SnSiO4 (P312), P312 ordering, 88% unlike pairs by PBEsol → mh* (harmonic average over directions) 3.070 mₑ, ΔE relative to the P63 configuration -0.838 meV/atom
Sn3PbO8 (Pm), (001) plane strained biaxially by +2%, remaining dimensions unchanged by PBEsol → strong-absorption onset (α = 10 μm⁻¹) 2.174 eV, reflectance (589 nm) 20.27 %, n(589 nm) 2.551, absorption index k at 589 nm 0.435, n(193 nm) 2.186, absorption index k at 193 nm 0.539